Simulation summary

[r²SCAN] Ba3ScRu2O9 [P-3m1, no. 164], potassium-on-barium substitution (KBa) (site 1 of 2), substituted fraction x = 1/6: density of states within about 0.4 eV of the Fermi level = 0.447 states/eV per atom, net spin moment of the cell = 0.000 μB, largest spin moment on one atom = 1.647 μB
[PBEsol+D3] In3GaAs4 [P3m1, no. 156], neutral indium vacancy (VIn) (site 2 of 3), relative to the pure elements, supercell of 32 atoms (remark: doubtful: it includes the strain energy of another functional's geometry): formation energy = 3.21 eV
[LDA] orthorhombic AgGaS2, (0 1 0) facet, 4.0 Å thin film: ionization potential = 6.27 eV
[r²SCAN+D3(BJ)] ZrTi2Se6, free-standing 2D crystal: ionization potential = 5.55 eV